Computed values

GGA-PBEsol run on CsNbO3 (R3m) finished: me* = 1.67 mₑ
r²SCAN run on Sr2Ca4TeSeS4 (C2) (remark: doubtful) finished: me* = 0.42 mₑ
MS-B86bl run on LiTaN2 (I-42d) finished: me* = 0.53 mₑ
HLE17 run on AuRhO2 (R-3m, no. 166) finished: me* = 0.54 mₑ
GGA-PBEsol run on SrMgNI (P-6m2, no. 187) finished: me* = 0.20 mₑ
HSE run on PbSbO2F (P21/m) finished: me* = 0.61 mₑ
r2SCAN+D3(BJ) run on Ga2Si2O7 (C2/m, no. 12) finished: me* = 0.40 mₑ
r²SCAN run on Co4AsP3SeS3 (R3, no. 146) finished: me* = 3.32 mₑ
mTASK run on LuSc3S3O4 (Amm2, no. 38) (remark: doubtful) finished: me* = 0.39 mₑ
r²SCAN run on CdBe2STe2 (C222) finished: me* = 0.28 mₑ
r²SCAN run on Sr4NBiO (I4mm, no. 107) finished: me* = 0.14 mₑ
LDA run on Li2LaYTe4 (P2/m, no. 10) (remark: doubtful) finished: me* = 0.37 mₑ